DFT results

DFT-r2SCAN predicts that θ-TaN (P-6m2) has a formation energy per atom of -1.33 eV atom⁻¹. As measured, TaN (phase not stated) has a formation enthalpy of -58.2 kcal/mol (298 K).
RPA@r2SCAN gives Nb$_2$Co$_3$Ru (R$\bar{3}$m, No. 166) (remark: doubtful: it includes the strain energy of another functional's geometry) a formation energy per atom of -0.10 eV atom⁻¹.
DFT-PBEsol predicts that Sr$_2$SbBr (R$\bar{3}$m, No. 166) has a formation energy per atom of -1.51 eV atom⁻¹.
AM05 predicts that Zr$_8$Rh$_2$CuAg (Pmmm, No. 47) (1:1 superlattice) (remark: doubtful: it includes the strain energy of another functional's geometry) has a formation energy per atom of -0.32 eV atom⁻¹.